Task: estimate the r²SCAN+rVV10 result for the reaction C6H13S* + H2O → HexSH + OH* at a full inhibitor layer of hexanethiol (bound by HexSH + OH* → C6H13S* + H2O; 4.2 per nm²) on a-HfO2 with a surface OH coverage of 6.7 per nm² (slab cell with a surface area of 1.19 nm²) (remark: one patch of a glass that a learned potential made).
Answer: H-S distance at the transition state (a bond that the reaction forms) 1.40 Å, O-Hf distance at the transition state (a bond that the reaction forms) 2.15 Å, O-H distance at the transition state (a bond that the reaction breaks) 1.61 Å, S-Hf distance at the transition state (a bond that the reaction breaks, shorter of two) 2.75 Å, S-Hf distance at the transition state (a bond that the reaction breaks, longer of two) 2.89 Å and lower bound on the transition state's imaginary frequency 290 cm-1